amorphous SiO2 with 4.1 OH per nm², etch step (*O)SiF3 + CF2(g) → SiF3-CF2-*O (CF2 inserting into the Si-O back bond; once the site has reacted with 2 HF), at a site where one Si atom starts bonded to F at 1.56, F at 1.57, F at 1.57, O at 1.60 Å, 1.45 nm² cell by r²SCAN+rVV10 (remark: one patch of a glass that a learned potential made; one site of one small amorphous model; the surface is metastable, as it has a lower form) => QTAIM charge of the reacting Si atom in the transition state 3.35 e, QTAIM charge of the reacting O atom in the transition state -1.41 e, QTAIM charge of the reacting C atom in the transition state 1.13 e
amorphous Si3N4 with 4.3 NH2 and 4.3 NH per 100 Å² of surface, reaction CHO2* + H2 → HCOOH + H* at a full inhibitor layer of HCOOH (bound by HCOOH + NH2* → CHO2* + NH3; 4.3 per nm²), 1.16 nm² cell by r²SCAN+rVV10 (remark: one patch of a glass that a learned potential made; the slab has a lower form) => Bader net atomic charge of the reacting Si at the saddle point 3.19 e